Simulation summary

compound  space group  case  theory  remark  result
aqueous cleavage of the Ge-H bond of GeH(GeH3)2-H (a cluster model of germanium) by water (helped by F⁻)  -  3 more waters included explicitly, 1 mol dm⁻³ etchant, proceeds directly with no adduct  LC-ωPBE-D3(BJ)/SMD//B3LYP-D4  this method missed its lab check; ωB97M-V's barriers for Ge and SiGe are far above those from measured etch rates  Gibbs energy barrier at 25 °C (largest rise from the reactants or any minimum reached first) 162.5 kJ/mol; log10 of the Eyring rate per bond in s⁻¹ (25 °C, 1 mol/L of etchant) -15.7
Σ25 (430)[001] symmetric tilt grain boundary in diamond-cubic Ge  -  -  r2SCAN  not checked against measurements; may depend on the cell's size  work of separation to the crystal's plain, relaxed faces 1.82 J/m²
dissociative electron attachment to gas-phase MoClI yielding Cl⁻ and MoI  -  -  B2GP-PLYP-D3(BJ)//ωB97X-D3(BJ)  not checked against measurements  thermochemical threshold energy at 0 K 0.35 eV
dissociation of TiF4(NH3) into TiF3(NH3) and F in the gas phase  -  -  PBE0-D3(BJ)//ωB97X-D3(BJ)  not checked against measurements  bond dissociation energy at 0 K 5.34 eV
a free-standing (011) film of 4 cation layers cut from polar orthorhombic (Pca21) HfO2  -  polar axis c, with 3 H2O taken up on each face and 1 × (H⁺ taken off on the positive face and H⁺ added on the negative face) per 37 Å² cell  r2SCAN+rVV10  not checked against measurements  mean Bader charge of H2O bound to no cations (at the polarization's negative face) 0.00 e; mean bond length of H2O bound to 1 cation (at the polarization's negative face) 2.24 Å; mean Bader charge of H2O bound to 1 cation (at the polarization's negative face) 0.02 e
zinc-blende BP  #216  point defect Al_B, charge state 0, 1×10²⁰ defects per cm³  PBEsol (partly with r2SCAN force constants) + T-matrix and Boltzmann transport  the same calculation in r2SCAN missed its lab check  lattice thermal conductivity at 200 K 378 W/(m K); lattice thermal conductivity at 400 K 163 W/(m K); lattice thermal conductivity at 600 K 112 W/(m K)
aqueous conversion of [Ce(C2H3O2)2(H2O)6]⁺ (capped square antiprismatic, doublet, ligand bound by 3 carboxyl O) to [Ce(C2H3O2)2(H2O)5]⁺ (tricapped trigonal prismatic, doublet, ligand bound by 4 carboxyl O)  -  balanced by liquid water; ligand, in any protonation state: acetate  PBE0-D3(BJ)/SMD//B3LYP-D4 with no outer waters  not checked against measurements  standard Gibbs energy change at 25 °C -3.8 kJ/mol
near-interfacial V_O defect with one H atom added, a-Al2O3 on a-SiO2  -  1.2 Å deep in a-Al2O3, measured from interface 1  TASK  one site in one model; a metastable level in HSE06; the same calculation in HSE06 missed its lab check  transition level above valence band of amorphous Al2O3 (+1/0) 4.25 eV; transition level above valence band of amorphous Al2O3 (0/-1) 3.18 eV
methylated a-SiO2 slab modeling SiOCH, bearing 2.8 Si-CH3 groups and 1.4 OH groups per nm²  -  reaction O-H* + Ru(EtCp)(dmpd) → O-Ru(EtCp)* + Hdmpd (Ru(EtCp)(dmpd) = (2,4-dimethylpentadienyl)(ethylcyclopentadienyl)ruthenium) at a full inhibitor layer of (dimethylamino)trimethylsilane (bound by SiMe3(NMe2) + H* → SiC3H9* + C2H7N; 0.7 per nm²), simulation cell cross-section 1.45 nm²  ωB97M-V//r2SCAN+rVV10  not checked against measurements; one patch of a glass that a learned potential made; the slab may have a lower form; the top may be a constrained point on the way into the layer  transition-state energy (relative to the separated reactants) 1.02 eV; shift of the transition-state energy by the inhibitor (inhibited less uninhibited surface, each at its best site) 0.59 eV
amorphous ternary oxide containing gallium and zinc in a mole ratio of 2 to 1  -  O atom (bonded to 1 Ga and 2 Zn at 1.82 to 1.96 Å), sample 2, generated by quenching, no defect introduced  r2SCAN with semicore states  such values missed their lab check; a learned potential made the glass  quadrupole coupling C_Q of ¹⁷O 6.03 MHz
dissociative ionization of gaseous C2H5 by electron impact to give rearranged CH3CH⁺, neutral H and 2 outgoing electrons  -  parent molecule: ethyl radical  ωB97M-V//ωB97X-D3(BJ)  not checked against measurements  thermochemical threshold energy at 0 K 11.77 eV
bare Cu(111)  -  reaction Ru(EtCp)2 → Ru(EtCp)* + EtCp* (Ru(EtCp)2 = bis(ethylcyclopentadienyl)ruthenium) at a full inhibitor layer of 1-octanethiol (bound by OctSH → C8H17S* + ½ H2; 6.1 per nm²), 1.48 nm² cell, gas at 10 Pa  transition-state theory on optB88-vdW//r2SCAN+rVV10  not checked against measurements; from a constrained structure, not a true saddle; the final products' energy is unknown; the inhibitors move aside, over an unknown barrier; with estimated vibrations  log10 of the net rate per site in s⁻¹, ignoring competing reactions (150 °C) -147.0; log10 of the net rate per site in s⁻¹, ignoring competing reactions (250 °C) -119.0; log10 of the net rate per site in s⁻¹, ignoring competing reactions (350 °C) -99.9
hydroxylated α-Al2O3(0001), with 15.3 bridging OH per nm²  -  adsorbed product of the step O-H* + BCl3 → O-BCl2* + HCl, coverage 0.73 per nm²  r2SCAN on r2SCAN+rVV10 geometries  the product may have lower forms  shift of the vacuum level by the adsorbate (relative to the adsorbate-free surface) 0.56 eV
hydroxylated m-ZrO2(-111) with 4.5 bridging OH/nm²  -  bis(cyclopentadienyl)dihydridomolybdenum adsorbed, simulation cell cross-section 1.33 nm²  transition-state theory on ωB97M-V//r2SCAN+rVV10  not checked against measurements; includes a rearrangement of the surface  Arrhenius activation energy of molecular desorption (250 °C) 1.01 eV; log10 of the rate constant of molecular desorption in s⁻¹ (150 °C) 5.2; log10 of the rate constant of molecular desorption in s⁻¹ (250 °C) 7.6; log10 of the rate constant of molecular desorption in s⁻¹ (350 °C) 9.1; log10 of the rate constant of molecular desorption in s⁻¹ (450 °C) 10.2
N2OSi2  #36  P_Si–H_i pair, charge -2, C1 symmetry, local vibrational mode: the 2nd highest of 2, a bend or wag of H across its bond to N  r2SCAN  may depend on the cell's size and k-points  share of the mode's kinetic energy (on the defect's H) 0.83; share of the mode's kinetic energy (on an N 1.07 Å from the defect's H) 0.14
amorphous Ta2O5 surface with an OH density of 4.7 nm⁻²  -  (benzene)(1,3-cyclohexadiene)ruthenium adsorbed, simulation cell cross-section 1.27 nm²  transition-state theory on optB88-vdW//r2SCAN+rVV10  not checked against measurements; one patch of a glass that a learned potential made; the slab has a lower form  Arrhenius activation energy of molecular desorption (250 °C) 1.26 eV; log10 of the rate constant of molecular desorption in s⁻¹ (150 °C) 3.0; log10 of the rate constant of molecular desorption in s⁻¹ (250 °C) 5.9; log10 of the rate constant of molecular desorption in s⁻¹ (350 °C) 7.9; log10 of the rate constant of molecular desorption in s⁻¹ (450 °C) 9.3
HF-assisted SiF3-N(SiH3)2 + H2O reaction (aqueous Si–N cleavage, silicon nitride cluster model)  -  with 3 extra explicit water molecules and 1 M etchant, via an associative route  ωB97M-V/SMD//B3LYP-D4  this method missed its lab check  electronic energy of the fourth transition state relative to the separated reactants (H transfer) -97.5 kJ/mol; electronic energy of the fourth intermediate relative to the separated reactants (adduct) -102.1 kJ/mol; electronic energy of the fifth transition state relative to the separated reactants (Si-F breaks and 2 H transfers) -35.7 kJ/mol; electronic energy of the fifth intermediate relative to the separated reactants (adduct) -51.7 kJ/mol; electronic energy of the sixth transition state relative to the separated reactants (Si-N breaks) -44.1 kJ/mol; electronic energy of the product complex relative to the separated reactants -77.3 kJ/mol
elementary step cyclo[CH2CH2CH2CH2CHCH]* → cyclo[CH2CH2CH2CHCHCH]* + H* on the W(110) surface  -  -  RPBE//rev-vdW-DF2  not checked against measurements  reaction energy (each species adsorbed separately) -0.29 eV
Cu substituting for Si at the Σ19 (331)[1-10] symmetric tilt grain boundary in diamond-cubic Si  -  substituting on the most compressed Si site, charge 0, one solute atom per 0.97 nm²  r2SCAN  not checked against measurements  segregation energy from a substitutional site in bulk Si (negative if bound) -0.22 eV
TeOF2⁺ formation from gas-phase TeO2F2 (e⁻ + TeO2F2 → TeOF2⁺ + O + 2e⁻)  -  -  CCSD(T)//ωB97X-D3(BJ)  not checked against measurements  thermochemical threshold energy at 0 K 13.17 eV
gas-phase dissociative ionization e⁻ + HfCl2(OMe) → HfCl(OMe)⁺ + Cl + 2 e⁻  -  -  ωB97M-V//ωB97X-D3(BJ)  not checked against measurements  thermochemical threshold energy at 0 K 12.00 eV
splitting of adsorbed CH2 into adsorbed CH and one hydrogen adatom on the silicon-terminated (10-11) plane of hexagonal MoSi2  -  -  harmonic transition-state theory on r2SCAN+rVV10//rev-vdW-DF2  the same calculation in rev-vdW-DF2 missed its lab check on barriers  log10 of the forward rate constant in s⁻¹ (200 °C) 4.6; log10 of the forward rate constant in s⁻¹ (300 °C) 6.1; log10 of the forward rate constant in s⁻¹ (400 °C) 7.1; log10 of the backward rate constant in s⁻¹ (300 °C, per site at unit coverages) 5.9
gas-phase silylation Rh(hfac)(CO)2 + SiH4 → Rh(SiH3)(CO)2 + Hhfac  -  Hhfac: hexafluoroacetylacetone (enol), hfac: hexafluoroacetylacetonate  PBE0-D3(BJ)//ωB97X-D3(BJ)  not checked against measurements; DFT didn't confirm the whole path; the saddle lies below the separated products; a lower saddle may exist; part of the path wasn't followed, so the barrier may be higher  transition-state enthalpy at 298 K (relative to the separated reactants, singlet path) 93.3 kJ/mol
electron-impact polar dissociation of Al(SH) gas to SH⁻ + Al⁺  -  -  PBE0-D3(BJ)//ωB97X-D3(BJ)  not checked against measurements  thermochemical threshold energy at 0 K 7.72 eV
clean Ru(0001) surface  -  reaction [CH3O3S]* + HfCl4 → Cl* + [CH3O3S]HfCl3* at a full inhibitor layer of methanesulfonic acid (bound by MeSO3H → CH3SO3* + ½ H2; 5.7 per nm²), simulation cell cross-section 1.57 nm²  rev-vdW-DF2//r2SCAN+rVV10  not checked against measurements  reaction energy (from the separated reactants to the adsorbed products) -0.86 eV
an intermediate of the gas-phase oxidative addition Mo(CO)5 + SiH4 → MoH(SiH3)(CO)5  -  singlet, with both the old and the new bonds  r2SCAN-D4//ωB97X-D3(BJ)  not checked against measurements  enthalpy at 298 K relative to the separated reactants -73.7 kJ/mol
wurtzite AlN with Mg on 25% of the cation sites and Ge on 25% of the cation sites  -  stress-free, one quasi-random Al24Mg12Ge12N48 cell, single domain  r2SCAN  not checked against measurements  piezoelectric constant e33 1.22 C/m²; piezoelectric constant e31 -0.51 C/m²; piezoelectric constant e15 -0.30 C/m²; piezoelectric constant e31,f of a clamped film -0.86 C/m²
wurtzite AlN  P63mc  interstitial B  DD-RSH-CAM  -  distance from the B atom to its nearest neighbour, N (charge +3) 1.48 Å; distance from the B atom to its nearest neighbour, N (charge +2) 1.59 Å; distance from the B atom to its nearest neighbour, N (charge +1) 1.28 Å; distance from the B atom to its nearest neighbour, N (charge 0) 1.34 Å; distance from the B atom to its nearest neighbour, N (charge -1) 1.40 Å; distance from the B atom to its nearest neighbour, N (charge -2) 1.46 Å
SiTa2  #140  randomly distributed substitutional Ta on Si sites, concentration 19% on the silicon sublattice, 6.2 per 100 sites overall, frozen ions, orientationally averaged  r2SCAN + Kubo-Greenwood on PBEsol geometries  not checked against measurements; spin-orbit coupling, which is left out, would probably raise it; many defects may have changed form on relaxing  residual resistivity 135 μΩ cm; residual resistivity per defect concentration 22 μΩ cm per % of sites
gaseous Ru(O)H⁻  -  triplet, anion of: hydridooxoruthenium  B2GP-PLYP-D3(BJ)//ωB97X-D3(BJ)  the singlet is spin-contaminated, so the true gap is probably about twice this; a ground state's spin is unsure; spin-contaminated  electronic energy of the singlet relative to the triplet 0.09 eV
bare Co(0001) surface  -  ordered monolayer of the phosphonic acid C4H11O3P (R-PO(OH)2 → RPO3* + H2, R = butyl), 3.81 molecules/nm², 1 per cell  rev-vdW-DF2  not checked against measurements  reaction energy per molecule (from the uncoated surface and the gas, negative if favourable) -1.19 eV; reaction energy per area (from the uncoated surface and the gas, negative if favourable) -4.5 eV/nm²; work function of the uncoated surface 5.22 eV
Pt  #225  atomic O_ads on the (111) face, stepped (332) slab, no reconstruction, step type: B (close-packed, triangular microfacet), terrace width: 12.8 Å, coverage: 1 O per 8.3 Å of step, site: fcc hollow at step, Pt coordination: 2 edge + 1 terrace  RPBE on rescaled PBEsol geometries  not checked against measurements  energy relative to its best terrace site -0.25 eV